Q: What does DFT-PBEsol give for the (100) surface of TeSe in C2 (22.3 Å film)?
A: The specific surface energy is 0.51 J m-2.

Task: estimate the DFT-PBE result for the (100) surface of HfTiO4 in I-4m2 (5.8 Å film) (remark: doubtful: it includes the strain energy of another functional's geometry).
Answer: specific surface energy 0.75 J m-2

Task: estimate the rev-vdW-DF2 result for a (110)-oriented surface of orthorhombic Al₂N₃Y in Cmc2₁ (5.0 Å film) (remark: doubtful: it includes the strain energy of another functional's geometry).
Answer: specific surface energy 1.77 J m-2

Q: What does PET-OMat-S (machine-learned potential) give for a (10-10)-oriented surface of L11 CuNi (6.4 Å film)?
A: The specific surface energy is 2.08 J m-2.

Q: What does DFT-PBEsol give for a (11-20)-oriented surface of rhombohedral ordered KCl₀.₆Br₀.₄ in R-3m (6.8 Å film)?
A: The specific surface energy is 0.26 J m-2.

Task: estimate the CHGNet 0.3.0 (machine-learned potential) result for the (100) surface of ThRu2Ge2 in I4/mmm (8.5 Å film).
Answer: specific surface energy 0.87 J m-2

Q: What does DFT (LDA) give for a (11-20)-oriented surface of trigonal AgCu in P3m1 (4.1 Å film) (remark: doubtful: it includes the strain energy of another functional's geometry)?
A: The specific surface energy is 1.50 J m-2.

Task: estimate the DFT (LDA) result for a (010)-oriented surface of monoclinic B₄N₃P in Cm (5.4 Å film) (remark: doubtful: it includes the strain energy of another functional's geometry).
Answer: specific surface energy -0.20 J m-2

Q: What does DFT-PBEsol give for a (100)-oriented surface of tetragonal Ru₂Si₂Y in I4/mmm (6.2 Å film)?
A: The specific surface energy is 2.45 J m-2.

Task: estimate the DFT (r2SCAN) result for a (110)-oriented surface of tetragonal CCr₂NNb₂ in P4mm (8.6 Å film).
Answer: specific surface energy 2.01 J m-2

Task: estimate the DFT-PBE result for a (100)-oriented surface of monoclinic tungsten diphosphide (7.4 Å film) (remark: doubtful: it includes the strain energy of another functional's geometry).
Answer: specific surface energy 1.58 J m-2

Q: What does DFT-PBEsol give for a (010)-oriented surface of orthorhombic palladium monogermanide (5.4 Å film)?
A: The specific surface energy is 1.30 J m-2.

Task: estimate the r²SCAN+D3(BJ) result for a (101)-oriented surface of tetragonal bismuth oxysulfide in I4/mmm (3.6 Å film) (remark: doubtful: it includes the strain energy of another functional's geometry).
Answer: specific surface energy 0.54 J m-2

Q: What does r²SCAN+rVV10 give for a (111)-oriented surface of antifluorite rubidium selenide in Fm-3m (13.8 Å film) (remark: doubtful: it includes the strain energy of another functional's geometry)?
A: The specific surface energy is 0.21 J m-2.

Q: What does DFT-PBE give for a (010)-oriented surface of monoclinic GeN₂OSi in Cc (8.5 Å film)?
A: The specific surface energy is 1.73 J m-2.

Task: estimate the DFT-PBEsol result for the (110) surface of CsKF2 in P4/mmm (5.7 Å film).
Answer: specific surface energy 0.11 J m-2

Task: estimate the DFT (r2SCAN) result for a (100)-oriented surface of orthorhombic CoNi₂Si₆ in Immm (5.6 Å film) (remark: doubtful: it includes the strain energy of another functional's geometry).
Answer: specific surface energy 1.71 J m-2

Q: What does DFT-PBE give for a (100)-oriented surface of tetragonal CaHfO₂Te in I4mm (5.7 Å film)?
A: The specific surface energy is 1.12 J m-2.

Task: estimate the DFT-PBE result for a (11-20)-oriented surface of trigonal CoFeNi in P3m1 (6.1 Å film) (remark: doubtful: it includes the strain energy of another functional's geometry).
Answer: specific surface energy 2.25 J m-2

Q: What does PET-OMat-S (machine-learned potential) give for a (100)-oriented surface of tetragonal GeSiW in I4mm (6.5 Å film)?
A: The specific surface energy is 2.20 J m-2.

Q: What does DFT-PBEsol give for a (110)-oriented surface of tetragonal niobium phosphide in I4₁md (7.0 Å film)?
A: The specific surface energy is 2.52 J m-2.

Q: What does DFT-PBE give for a (010)-oriented surface of monoclinic CaF₄Pb in P2₁/m (7.5 Å film) (remark: doubtful: it includes the strain energy of another functional's geometry)?
A: The specific surface energy is 0.31 J m-2.

Q: What does PET-MAD-S 1.6 (machine-learned potential) give for a (10-10)-oriented surface of wurtzite mercury sulfide (11.0 Å film)?
A: The specific surface energy is 0.21 J m-2.

Q: What does SevenNet-l3i5 (machine-learned potential) give for a (010)-oriented surface of orthorhombic CHfK₄S₆ in Imm2 (5.7 Å film)?
A: The specific surface energy is 0.26 J m-2.

Q: What does DFT (LDA) give for the (001) surface of KNaTe in Pnma (4.6 Å film) (remark: doubtful: it includes the strain energy of another functional's geometry)?
A: The specific surface energy is 0.28 J m-2.

Task: estimate the DFT (r2SCAN) result for the (010) surface of TiAs2 in Pnnm (16.4 Å film) (remark: doubtful: it includes the strain energy of another functional's geometry).
Answer: specific surface energy 0.96 J m-2

Q: What does DFT (LDA) give for a (10-10)-oriented surface of hexagonal rubidium graphite in P6/mmm (17.1 Å film)?
A: The specific surface energy is 3.03 J m-2.

Task: estimate the DFT-PBEsol result for a (11-20)-oriented surface of trigonal CGe₄Sn in P3m1 (7.7 Å film).
Answer: specific surface energy 0.46 J m-2

Task: estimate the DFT-PBEsol result for a (110)-oriented surface of tetragonal PdRh in P4/mmm (5.8 Å film).
Answer: specific surface energy 2.28 J m-2

Q: What does DFT-PBE give for a (001)-oriented surface of monoclinic hafnium germanate in P2/c (9.9 Å film) (remark: doubtful: it includes the strain energy of another functional's geometry)?
A: The specific surface energy is 1.00 J m-2.

Q: What does DFT-PBEsol give for a (110)-oriented surface of orthorhombic ScSi₄V in F222 (8.3 Å film)?
A: The specific surface energy is 2.02 J m-2.

Q: What does MACE-MPA-0 (machine-learned potential) give for a (100)-oriented surface of monoclinic tungsten diarsenide in C2/m (15.8 Å film)?
A: The specific surface energy is 1.27 J m-2.